First-principles data

a-InGaZnO4 obtained at a quenching rate of 3 K ps⁻¹, In atom (bonded to 5 O; 2.50 Å from the defect) (the higher in coupling of 2 such) at an O vacancy holding two H (charge +2; as one H on metal and a hydroxyl; the missing O was bonded to 2 In and 1 Zn; nearest metals In at 2.1 Å, Zn at 2.1 Å, In at 2.2 Å, Ga at 2.9 Å and Zn at 3.4 Å) by r²SCAN (remark: such values missed their lab check, which had only other elements; a learned potential made the glass) → ¹¹⁵In quadrupolar coupling constant C_Q 396 MHz, asymmetry ηQ of the quadrupole coupling tensor 0.79